Simulation summary

1. La4Ni2Cu5 (P2/m): r2SCAN meta-GGA copper 3d occupation number per atom 9.7, Cu 3d-band center vs. E_F (occupied states) -3.25 eV
2. La6PtP2Se3 (C2/m, monoclinic): r2SCAN+rVV10 lanthanum 5d occupation number per atom 2.0, La 5d-band center vs. E_F (occupied states) -2.90 eV, lanthanum 4f occupation number per atom 0.2, La 4f-band center vs. E_F (occupied states) -2.58 eV, platinum 5d occupation number per atom 8.9, Pt 5d-band center vs. E_F (occupied states) -3.63 eV
3. Co2GeO4 (cobalt orthogermanate) (R-3m, rhombohedral): r2SCAN+U oxygen 2p occupation number per atom 5.2, barycentre of the filled part of the O 2p band referenced to the valence band edge E_v -3.81 eV
4. C9H12N6OS (P-1, triclinic): r2SCAN+rVV10 carbon 2p occupation number per atom 2.5, barycentre of the filled part of the C 2p band referenced to the valence band edge E_v -6.06 eV, hydrogen 1s occupation number per atom 0.6, barycentre of the filled part of the H 1s band referenced to the valence band edge E_v -6.81 eV, oxygen 2p occupation number per atom 4.7, barycentre of the filled part of the O 2p band referenced to the valence band edge E_v -3.51 eV
5. ordered Mg2.5Zn0.5N2 (Pmmn, orthorhombic): r2SCAN meta-GGA zinc 3d occupation number per atom 10, barycentre of the filled part of the Zn 3d band referenced to the valence band edge E_v -5.75 eV, nitrogen 2p occupation number per atom 5.0, barycentre of the filled part of the N 2p band referenced to the valence band edge E_v -2.12 eV
6. BaCaFe4O8 (P-31m, trigonal): r2SCAN+U barium 5p occupation number per atom 5.9, barycentre of the filled part of the Ba 5p band referenced to the valence band edge E_v -10.86 eV, iron 3d occupation number per atom 5.8, barycentre of the filled part of the Fe 3d band referenced to the valence band edge E_v -4.50 eV, oxygen 2p occupation number per atom 5.2, barycentre of the filled part of the O 2p band referenced to the valence band edge E_v -2.04 eV
7. ThSiO4 (thorium silicate) (P21/c, monoclinic): r2SCAN meta-GGA thorium 6d occupation number per atom 1.3, barycentre of the filled part of the Th 6d band referenced to the valence band edge E_v -3.15 eV, thorium 5f occupation number per atom 0.5, barycentre of the filled part of the Th 5f band referenced to the valence band edge E_v -2.05 eV, silicon 3p occupation number per atom 0.8, barycentre of the filled part of the Si 3p band referenced to the valence band edge E_v -3.85 eV
8. LiInMo3O8 (P3m1, trigonal): r2SCAN+U indium 5s occupation number per atom 0.5, barycentre of the filled part of the In 5s band referenced to the valence band edge E_v -6.11 eV, indium 5p occupation number per atom 0.7, barycentre of the filled part of the In 5p band referenced to the valence band edge E_v -4.89 eV, molybdenum 4d occupation number per atom 3.9, barycentre of the filled part of the Mo 4d band referenced to the valence band edge E_v -3.40 eV
9. K2GeTeO6 (R3): r2SCAN meta-GGA potassium 3p occupation number per atom 6.0, barycentre of the filled part of the K 3p band referenced to the valence band edge E_v -11.12 eV, germanium 4s occupation number per atom 0.6, barycentre of the filled part of the Ge 4s band referenced to the valence band edge E_v -6.84 eV, germanium 4p occupation number per atom 1.0, barycentre of the filled part of the Ge 4p band referenced to the valence band edge E_v -3.75 eV
10. ZrRhPd2 (P4/mmm, tetragonal): r2SCAN meta-GGA zirconium 4d occupation number per atom 2.8, Zr 4d-band center vs. E_F (occupied states) -2.89 eV, rhodium 4d occupation number per atom 8.4, Rh 4d-band center vs. E_F (occupied states) -2.18 eV, palladium 4d occupation number per atom 9.2, Pd 4d-band center vs. E_F (occupied states) -3.13 eV
11. Fe2CoGe (P4/mmm, tetragonal): r2SCAN meta-GGA iron 3d occupation number per atom 6.7, Fe 3d-band center vs. E_F (occupied states) -3.22 eV, cobalt 3d occupation number per atom 7.8, Co 3d-band center vs. E_F (occupied states) -2.89 eV, germanium 4s occupation number per atom 1.5, Ge 4s-band center vs. E_F (occupied states) -10.03 eV
12. steedeite (NaMn2H2Si3BO11): r2SCAN+U boron 2p occupation number per atom 1.0, barycentre of the filled part of the B 2p band referenced to the valence band edge E_v -7.13 eV, oxygen 2p occupation number per atom 5.1, barycentre of the filled part of the O 2p band referenced to the valence band edge E_v -4.43 eV
13. C15H18N2O2S (P-1, triclinic): r2SCAN+rVV10 carbon 2p occupation number per atom 2.8, barycentre of the filled part of the C 2p band referenced to the valence band edge E_v -5.08 eV, hydrogen 1s occupation number per atom 0.7, barycentre of the filled part of the H 1s band referenced to the valence band edge E_v -5.65 eV, oxygen 2p occupation number per atom 4.5, barycentre of the filled part of the O 2p band referenced to the valence band edge E_v -4.26 eV
14. C2H2AgN3 (P-1, triclinic): r2SCAN+rVV10 silver 4d occupation number per atom 9.8, barycentre of the filled part of the Ag 4d band referenced to the valence band edge E_v -1.87 eV, carbon 2p occupation number per atom 2.5, barycentre of the filled part of the C 2p band referenced to the valence band edge E_v -5.80 eV, nitrogen 2p occupation number per atom 3.6, barycentre of the filled part of the N 2p band referenced to the valence band edge E_v -4.64 eV
15. La2CrTaN5 (P21, monoclinic): r2SCAN meta-GGA lanthanum 5d occupation number per atom 1.3, barycentre of the filled part of the La 5d band referenced to the valence band edge E_v -3.34 eV, lanthanum 4f occupation number per atom 0.2, barycentre of the filled part of the La 4f band referenced to the valence band edge E_v -2.45 eV, chromium 3d occupation number per atom 4.3, barycentre of the filled part of the Cr 3d band referenced to the valence band edge E_v -3.07 eV
16. Na2BaSiO4 (I-42m): r2SCAN meta-GGA barium 5p occupation number per atom 5.9, barycentre of the filled part of the Ba 5p band referenced to the valence band edge E_v -10.84 eV, silicon 3p occupation number per atom 0.9, barycentre of the filled part of the Si 3p band referenced to the valence band edge E_v -3.16 eV, oxygen 2p occupation number per atom 5.3, barycentre of the filled part of the O 2p band referenced to the valence band edge E_v -1.65 eV
17. Ti12Sn3Sb (Pmmm, orthorhombic): r2SCAN meta-GGA titanium 3d occupation number per atom 3.0, Ti 3d-band center vs. E_F (occupied states) -1.41 eV, tin 5s occupation number per atom 1.3, Sn 5s-band center vs. E_F (occupied states) -8.40 eV, tin 5p occupation number per atom 3.4, Sn 5p-band center vs. E_F (occupied states) -3.10 eV
18. ScHfZnGa (F-43m): r2SCAN meta-GGA gallium 4s occupation number per atom 1.2, Ga 4s-band center vs. E_F (occupied states) -7.03 eV, gallium 4p occupation number per atom 2.7, Ga 4p-band center vs. E_F (occupied states) -2.81 eV
19. YAu2Sn2 (P21/m, monoclinic): r2SCAN meta-GGA yttrium 4d occupation number per atom 2.1, Y 4d-band center vs. E_F (occupied states) -2.77 eV, gold 5d occupation number per atom 9.6, Au 5d-band center vs. E_F (occupied states) -5.07 eV, tin 5s occupation number per atom 1.6, Sn 5s-band center vs. E_F (occupied states) -7.33 eV
20. ZrMoCr (Imma, orthorhombic): r2SCAN meta-GGA zirconium 4d occupation number per atom 3.0, Zr 4d-band center vs. E_F (occupied states) -1.62 eV, molybdenum 4d occupation number per atom 5.4, Mo 4d-band center vs. E_F (occupied states) -2.10 eV, chromium 3d occupation number per atom 5.0, Cr 3d-band center vs. E_F (occupied states) -1.83 eV
21. Ca3BN2I3 (R32, rhombohedral): r2SCAN+rVV10 boron 2p occupation number per atom 1.5, barycentre of the filled part of the B 2p band referenced to the valence band edge E_v -2.63 eV, nitrogen 2p occupation number per atom 4.5, barycentre of the filled part of the N 2p band referenced to the valence band edge E_v -1.75 eV, iodine 5p occupation number per atom 5.7, barycentre of the filled part of the I 5p band referenced to the valence band edge E_v -1.61 eV
22. ScRh2Sn2 (Pmmn, orthorhombic): r2SCAN meta-GGA tin 5p occupation number per atom 2.7, Sn 5p-band center vs. E_F (occupied states) -3.38 eV
23. EuCl3·6H2O (P2/c, monoclinic): r2SCAN+rVV10 europium 5d occupation number per atom 1.1, barycentre of the filled part of the Eu 5d band referenced to the valence band edge E_v -2.68 eV, europium 4f occupation number per atom 6.1, barycentre of the filled part of the Eu 4f band referenced to the valence band edge E_v -0.82 eV, oxygen 2p occupation number per atom 5.0, barycentre of the filled part of the O 2p band referenced to the valence band edge E_v -3.58 eV
24. Y4IrZn3 (P4/mmm, tetragonal): r2SCAN meta-GGA yttrium 4d occupation number per atom 2.4, Y 4d-band center vs. E_F (occupied states) -2.02 eV, iridium 5d occupation number per atom 8.1, Ir 5d-band center vs. E_F (occupied states) -2.48 eV, zinc 3d occupation number per atom 9.9, Zn 3d-band center vs. E_F (occupied states) -7.25 eV
25. CsPaS3 (Pm-3m, cubic): r2SCAN+rVV10 cesium 5p occupation number per atom 6.0, barycentre of the filled part of the Cs 5p band referenced to the valence band edge E_v -7.27 eV, protactinium 6d occupation number per atom 2.8, protactinium 5f occupation number per atom 1.7, barycentre of the filled part of the Pa 5f band referenced to the valence band edge E_v -1.53 eV, sulfur 3p occupation number per atom 4.5
26. ordered Ga0.5Al0.5Bi (I-42d, tetragonal): r2SCAN+rVV10 gallium 4s occupation number per atom 1.2, Ga 4s-band center vs. E_F (occupied states) -6.60 eV, gallium 4p occupation number per atom 1.9, aluminum 3p occupation number per atom 1.9, bismuth 6s occupation number per atom 1.6, Bi 6s-band center vs. E_F (occupied states) -11.35 eV
27. FeRh3 (I4/mmm): r2SCAN meta-GGA iron 3d occupation number per atom 6.4, Fe 3d-band center vs. E_F (occupied states) -3.67 eV, rhodium 4d occupation number per atom 8.3, Rh 4d-band center vs. E_F (occupied states) -2.88 eV
28. C16H22N2O5 (P1, triclinic): r2SCAN+rVV10 carbon 2p occupation number per atom 2.7, barycentre of the filled part of the C 2p band referenced to the valence band edge E_v -4.80 eV, hydrogen 1s occupation number per atom 0.7, barycentre of the filled part of the H 1s band referenced to the valence band edge E_v -5.12 eV, oxygen 2p occupation number per atom 4.5, barycentre of the filled part of the O 2p band referenced to the valence band edge E_v -3.48 eV
29. Tl2ScNb6Cl18 (R-3, rhombohedral): r2SCAN meta-GGA thallium 6s occupation number per atom 2.0, barycentre of the filled part of the Tl 6s band referenced to the valence band edge E_v -6.04 eV, thallium 6p occupation number per atom 0.5, barycentre of the filled part of the Tl 6p band referenced to the valence band edge E_v -5.45 eV, scandium 3d occupation number per atom 1.4, niobium 4d occupation number per atom 3.7
30. A15 V3Pt (Pm-3n): r2SCAN meta-GGA vanadium 3d occupation number per atom 3.9, V 3d-band center vs. E_F (occupied states) -1.84 eV, platinum 5d occupation number per atom 8.7, Pt 5d-band center vs. E_F (occupied states) -4.84 eV
31. CaAlH5 (P21/c): r2SCAN meta-GGA aluminum 3p occupation number per atom 2.0, barycentre of the filled part of the Al 3p band referenced to the valence band edge E_v -3.52 eV, hydrogen 1s occupation number per atom 1.4, barycentre of the filled part of the H 1s band referenced to the valence band edge E_v -2.86 eV
32. Cu6TiMoSe8 (P-42m, tetragonal): r2SCAN meta-GGA copper 3d occupation number per atom 9.7, Cu 3d-band center vs. E_F (occupied states) -2.94 eV, titanium 3d occupation number per atom 2.9, Ti 3d-band center vs. E_F (occupied states) -2.34 eV, molybdenum 4d occupation number per atom 5.3, Mo 4d-band center vs. E_F (occupied states) -4.44 eV